First-principles data

compound, space group, system, functional, remark, surface energy [J/m2]
(13-1) Sn2CuAs3 surface, Cc, -, r2SCAN+rVV10, -, 0.76
(10-11) RuCu3O6 surface, R-3, -, r2SCAN, -, 0.96
(10-1) WHf2O6 surface, C2/m, -, r2SCAN+U+rVV10, -, 1.42
Na2Ga2GeS6, Fdd2, (101) surface, r2SCAN, -, 0.39
(100) NbTe4 surface, P4/mcc, -, r2SCAN+rVV10, -, 0.27
(110) Sr3PbZr4As8O32 surface, C2, -, PBEsol, perhaps lowered by a distortion, 0.67
Hf6ON2, P-31m, (11-21) surface, r2SCAN+rVV10, -, 2.07
(02-21) Al2Zn3Te6 surface, R3, -, r2SCAN+rVV10, -, 0.54
(103) Al4IrCaSi2 surface, P4/mmm, -, r2SCAN, -, 1.16
(311) ordered Ga0.75Al0.25P surface, P-43m, -, r2SCAN+rVV10, -, 1.34
(100) Ag3Ti surface, Pmmn, -, r2SCAN, -, 1.26
(100) AgGe15Te8Se8 surface, P1, -, r2SCAN, -, 0.27
(310) Sc2GeSe4 surface, Fd-3m, -, r2SCAN+rVV10, -, 0.61
(001) MgSrAs2O7 surface, P2_1/c, -, r2SCAN, -, 0.82
(101) HgMg2Se3 surface, Cc, -, r2SCAN+rVV10, -, 0.52
(113) ZnCu2SiTe2S2 surface, Fmm2, -, r2SCAN, -, 0.38
(11-20) Sc6As2S surface, P-62m, -, r2SCAN, -, 1.07
(110) HgCs2F4 surface, I4/mmm, -, r2SCAN+rVV10, -, 0.36
Mo3Ir, Pm-3n, (321) surface, r2SCAN, -, 3.00
(311) Al16Ru7Zr6 surface, Fm-3m, -, r2SCAN+rVV10, -, 2.26
(211) SnAuY2 surface, Amm2, -, r2SCAN, -, 1.11
(105) B16As8P7N surface, I-4, -, r2SCAN, perhaps lowered by a distortion, 1.79
(110) Sn5Ba3 surface, Cmcm, -, PBEsol, -, 0.52
(110) SnZnCuAgTe4 surface, I-4, -, r2SCAN, may be polar, 0.38